First-principles data

Compound & Space group & Case & Functional & Remark & Result \\
\hline
reaction RuF₃(g) + e⁻ → RuF₂⁺(g) + F⁻(g) + e⁻ & - & - & PBE0-D3(BJ)//ωB97X-D3(BJ) & not checked against measurements & thermochemical threshold at 0 K 10.26 eV \\
gas-phase dissociative ionization e⁻ + Ta(NtBu) → Ta⁺ + NtBu + 2 e⁻ & - & - & r²SCAN-D4//ωB97X-D3(BJ) & not checked against measurements; an atom's spin-orbit lowering may be too small & thermochemical threshold at 0 K 12.97 eV \\
L12 Ni$_{3}$Ge & Pm$\bar{3}$m & cell and coordinates from the r²SCAN meta-GGA & PBEsol & - & Fermi velocity averaged over the Fermi surface 1.76 ×10⁵ m/s \\
N at the symmetric (10$\bar{1}$2)[1$\bar{2}$10] tilt GB in Ru (hcp) & - & at interstitial sites, 5.84 atoms nm⁻² of solute & r2SCAN & - & minimum N–Ru separation 1.98 Å; N solute Bader net charge -0.99 e; GB expansion along the plane normal, referenced to the clean GB 0.35 Å \\
elementary step Ti(NH)Cl$_{4}$* + H* → Ti(NH)Cl$_{3}$* + HCl* on N/Ti-terminated TiN(100) & - & - & harmonic transition-state theory on RPBE//rev-vdW-DF2 & only an estimate, as no saddle converged; a reactant or product has no intact minimum & log10 of the forward rate constant in s⁻¹ at 200 °C, per site at unit coverages -0.4; log10 of the forward rate constant in s⁻¹ at 300 °C, per site at unit coverages 2.1; log10 of the forward rate constant in s⁻¹ at 400 °C, per site at unit coverages 3.8 \\
cubic carbon & Fd$\bar{3}$m & F$_\text{i}$ & HSE06 & a lower state may be missing; the host's gap may be too narrow; this method missed its lab check & donor level (+/0) above E$_{v}$ 3.46 eV; donor ionization energy (+/0) 1.84 eV \\
pristine NiAl (110) facet & - & O atom (bonded to N, and to Al of the surface) of intact adsorbed NO, coverage 1.08 × 10¹⁴ cm⁻² & RPBE ΔSCF on r²SCAN+rVV10 geometries & its lab check passed, but had no case like this & BE(O 1s) relative to the Fermi edge with single-line experimental calibration 530.65 eV \\
gaseous N2F2⁻ & - & doublet, in loosely held pieces, anion of: difluorodiazene & ωB97X-D3(BJ) & - & Hirshfeld charge on each F atom -0.43 e; Hirshfeld charge on each N atom -0.07 e; Hirshfeld spin population ρ$_{spin}$ of each F 0.45; Hirshfeld spin population ρ$_{spin}$ of each N 0.05 \\
beta-trisilicon tetranitride & P6$_{3}$/m & C$_\text{Si}$–O$_\text{N}$, charge +1, Cs symmetry, local vibrational mode: the 2nd highest of 3 & PBEsol at r²SCAN's lattice & - & harmonic frequency 1224 cm⁻¹ \\
gas-phase dissociative ionization e⁻ + InH(NMe2)2 → InH(NMe2) + NMe2⁺ + 2 e⁻ & - & - & PBE0-D3(BJ)//ωB97X-D3(BJ) & not checked against measurements; a ground state's spin is unsure; the ion is taken intact, though it has a lower isomer & thermochemical threshold at 0 K 11.02 eV \\
formation of BH$_{2}$(NH$_{2}$) and Si(OH)$_{4}$ from Si(OH)$_{3}$(NHBH$_{2}$) and H$_{2}$O in aqueous solution & - & 1 M undissociated species in pure water, implicit solvent only & DLPNO-CCSD(T)/CBS//B3LYP-D4 plus ωB97M-V/SMD solvation & checked against only a few measurements & G(products) − G(reactants) at 25 °C -55.9 kJ/mol \\
cubic rhodium aluminide & Pm$\bar{3}$m & Mn_Rh at the (110) APB, displacement vector 1/2[1$\bar{1}$1], after lateral displacement from the ideal structure & PBEsol on r²SCAN geometries & not checked against measurements; this method finds another magnetic state & ΔE$_{seg}$ (site adjacent to the fault plane, nearest position, negative = segregation favored) -0.079 eV \\
Rh in place of one Al atom 2.2 Å below the Al/Ir-terminated IrAl(110) surface & - & - & rev-vdW-DF2 & this method missed its lab check on pure metals & reaction energy ΔE for host + Rh(s) → Rh-substituted host + Al(s) 3.01 eV; energy of the impurity at this site relative to the same kind of site 4.4 Å deep (negative means more stable here) -0.36 eV \\
beta-gallia & C2/m & Fe$_\text{Ga}$, Ga site surrounded by 6 O atoms averaging 2.00 Å away, m$_{tot}$(q = +1) = 4 μB, m$_{tot}$(q = 0) = 5 μB & r2SCAN & the spin is unsure; the host also self-traps holes; such energies were too low in their lab check & optical ionization energy (vertical) for hole detrapping from charge +1 1.54 eV \\
InGaZnO4 (R3m) with Lu on 11.1% of the In sites (1.4×10²¹ cm⁻³) & - & crystal with Ga and Zn in separate layers, periodic array of neutral dopants, at the undoped r2SCAN lattice, no spin-orbit coupling & LAK on r²SCAN geometries & the same calculation in HSE06 missed its lab check & computed E$_{g}$(doped) − E$_{g}$(undoped), taken between host-like band edges 0.125 eV \\
tetragonal pentamolybdenum trisilicide & I4/mcm & migration of a lattice Si atom into a neighboring V_Si site, Si(8h) → equivalent site, d = 3.33 Å, fractional (Δx, Δy, Δz) = (0.17, -0.17, -0.5) & RPBE + a wind-force scattering model & the same calculation in r2SCAN missed its lab check; the calculated sign isn't robust; its sign is often wrong in transition metals & electron-wind coefficient K = Z*$_{wind}$ ρ for current along the jump (negative for a push along the electron flow) -27 uOhm cm \\
amorphous In-Ga-Zn oxide (In:Ga:Zn = 2:1:3) & - & O atom (bonded to 1 In and 3 Ga at 1.86 to 2.33 Å), defect-free, quenched sample 1 & r2SCAN & such values missed their lab check; a learned potential made the glass; the sign means little, as η is near 1 & ¹⁷O quadrupole coupling constant (C_Q) 2.63 MHz; η$_{Q}$ 0.97 \\
OH-terminated α-cristobalite SiO$_{2}$(101) bearing 4.9 single Si–OH groups per square nanometer & - & W atom (in F4H2NW; bonded to 4 F and N, and to O of the surface) of the adsorbed product of the step O-WF5* + NH3 → O-WF4(NH2)* + HF (earlier: WF6 binds at O-H and loses F as HF), coverage 0.61 × 10¹⁴ cm⁻² & HSE06 ΔSCF on r²SCAN+rVV10 geometries & its lab check passed, but had no case like this; its calibration, in a metal, may not carry over; the product may have lower forms; less sure, as electrons probably drifted into a level that the hole pulls down; functionals disagree widely; less sure for a transition metal in a compound & tungsten 4f7/2 ionisation energy referred to the adsorbate-free surface's vacuum level after calibration against a single measured line 43.68 eV \\
Si$_{3}$H$_{8}$(a) → SiH$_{3}$SiH$_{2}$(a) + SiH$_{3}$(a) at the Si-terminated WSi$_{2}$(112) surface, tetragonal polymorph & - & - & harmonic transition-state theory on r²SCAN+rVV10//rev-vdW-DF2 & the same calculation in rev-vdW-DF2 missed its lab check on barriers & log10 of the forward rate constant in s⁻¹ at 200 °C 7.5; log10 of the forward rate constant in s⁻¹ at 300 °C 8.3; log10 of the forward rate constant in s⁻¹ at 400 °C 8.9; log₁₀(k_−1/s⁻¹), reverse step, per site with θ = 1 for each reacting adsorbate, T = 300 °C -5.4; log10 of the probability of reaction per surface impingement from the gas at 300 °C -3.9 \\
gaseous Ru(CO)2(PF3) & - & name: dicarbonyl(trifluorophosphine)ruthenium & ωB97M-V//ωB97X-D3(BJ) & - & Ru 4d AO contribution to the excess-electron MO (optimized anion) 38 %; C 2p AO contribution to the excess-electron MO (optimized anion) 21 %; P 3s AO contribution to the excess-electron MO (optimized anion) 10 %; O 2p AO contribution to the excess-electron MO (optimized anion) 9 %; Ru 5s AO contribution to the excess-electron MO (optimized anion) 4 %; P 3p AO contribution to the excess-electron MO (optimized anion) 4 % \\
bixbyite indium sesquioxide & Ia$\bar{3}$ & vanadium-for-In substitution, ground-state configuration in each charge state & DD-r²SCAN & the supercell may bias an open shell's anisotropy; not checked against measurements & lowest eigenvalue of the elastic dipole tensor in charge state 0 (positive for lattice expansion) -7.8 eV; median of the three elastic dipole tensor eigenvalues for the defect with charge 0 (positive when the crystal tends to expand) -7.6 eV; largest eigenvalue of the defect force-dipole tensor at charge 0 (positive when the defect expands the lattice) -7.5 eV \\
the aqueous cleavage of the Si-H bond of SiH2(GeH3)-H (a cluster model of SiGe) by water & - & 3 further explicit waters, in pure water, direct path with no adduct & ωB97M-V/C-PCM//B3LYP-D4 & this method missed its lab check & Δ‡G at 25 °C (greatest increase from the reactants or any preceding local minimum) 138.1 kJ/mol; per-bond log10 TST rate (rate in s⁻¹) in water alone at T = 25 °C -11.4 \\
atomic H adsorbed on bare tetragonal SrTiO3(001), SrO-ended & - & coverage of 0.83 × 10¹⁴ cm⁻² & r²SCAN+rVV10 & a self-trapped state could be lower; the gap nearly closes, so it's sensitive to the cell and method; the real surface's reconstruction is left out; a bond of the surface opens & net QTAIM charge of the adsorbate 0.50 e; change in vacuum level on adsorption -0.12 eV; unsigned net spin moment of the adsorbate by Hirshfeld population analysis 0.00 μB \\
m-zirconium oxide & - & Re$_\text{Zr}$, total magnetic moment 0 μB for q = -3 and 1 μB for q = -4, metastable configuration at q = -3 & HSE06 & one charge is never the lowest (negative U); a lower electronic state was found; such values missed their lab check & reorganization energy in charge state -3, from the optimized geometry of charge state -4 0.96 eV; Huang-Rhys parameter for charge state -3, from the relaxed geometry of charge state -4 25; effective phonon energy ħΩ in charge state -3, along the -3/-4 configuration coordinate 31 meV; reorganization energy in charge state -4, from the optimized geometry of charge state -3 0.98 eV; Huang-Rhys parameter for charge state -4, from the relaxed geometry of charge state -3 25; effective phonon energy ħΩ in charge state -4, along the -3/-4 configuration coordinate 32 meV \\
dissociation of SiFBr into SiF and Br in the gas phase & - & - & r²SCAN-D4//ωB97X-D3(BJ) & not checked against measurements & D_0 3.98 eV \\
pristine MgO (100) facet & - & surface Mg atom (bonded to 4 O, and to 2 F of the adsorbate; 0.2 Å above the adsorbate-free surface's top heavy atom) beside reacted F2 (split into 2 × F (on Mg)), coverage 0.71 × 10¹⁴ cm⁻² & PBEsol ΔSCF on r²SCAN+rVV10 geometries & its lab check passed, but had no case like this; other products may be lower & Mg 2p3/2 CLS relative to the substrate component 0.97 eV \\
cubic iridium & Fm$\bar{3}$m & diffusion of interstitial Br & r2SCAN & not checked against measurements; the small cell strains the interstitial, raising its energy; the small cell strains the saddle, raising its energy & activation barrier for 3D migration neglecting zero-point vibrational energy 1.34 eV; ZPE-corrected migration barrier for 3D diffusion 1.32 eV \\
atomic H adsorbed on Mo(110) precovered with 2.3 C6H6 per nm² & - & 1.75 nm² cell & r²SCAN+rVV10//rev-vdW-DF2 & the same calculation in rev-vdW-DF2 missed its lab check on clean surfaces & E$_{f}$ [reference species: H$_{2}$(g)] -0.77 eV \\
uncharged aqueous species [MoOF$_{4}$(H$_{2}$O)] & - & S = 0 state in a distorted octahedral environment & B3LYP-D4/C-PCM with no outer waters & - & d(Mo–F) 1.870 Å; r(Mo-oxo) 1.657 Å; Mo–OH₂ distance 2.331 Å \\
hydrogenated amorphous silicon nitride (SiN:H) with 20% H (modelled as Si44N62H26) & - & reaction Si-N + H2O → Si-OH + H-N of one molecule with one Si-N bond, at one 1.76 Å bond picked as typical, with the attacked Si bonded to 4 N, and the leaving N to 3 Si at angles of 120° and 122° to the bond & r²SCAN on r²SCAN+rVV10 geometries & barely checked against measurements; the glass is a bond-switching model; probably about 0.2 eV too low, to judge by coupled cluster on molecules; the attacked bond doesn't fully break & transition state energy E$_{TS}$ (referenced to the free gas and pristine glass) 2.02 eV; ΔE‡ relative to the molecule's lowest minimum beside the bond 2.16 eV \\
Rh & Fm-3m & free-standing 1.21 nm diameter [100] nanowire, 32 atoms per repeat, 300 K, current along the wire & PBEsol on rescaled r²SCAN geometries & not checked against measurements; functionals differ widely on its moments & G$_{ball}$ 18.2 G₀; Sharvin conductance per unit area 1.23 ×10¹⁵ S/m²; ballistic G/A as a fraction of the bulk value 0.516; conductivity normalised by its bulk value at the same constant τ 0.266 \\
tetragonal SrNb$_{4}$O$_{6}$ & P4/mmm & cell and coordinates from the r²SCAN meta-GGA & LAK + Boltzmann transport with a constant relaxation time & the same calculation in r2SCAN missed its lab check on Hall coefficients for a constant mean free path; the mean Hall coefficient's sign depends on the scattering that is assumed; so anisotropic that a polycrystal's value can lie far from the mean; numerically unsure, as it hardly conducts in one direction & normal Hall coefficient at 295 K (low field along a, negative for n-type conduction) -3.12 ×10⁻¹⁰ m³/C; weak-field ordinary Hall constant at 295 K for a c-axis field (positive if hole-like) -2.64 ×10⁻¹⁰ m³/C; ordinary R$_{H}$ at 295 K (low-field limit, directional average, negative if electron-like) -2.96 ×10⁻¹⁰ m³/C \\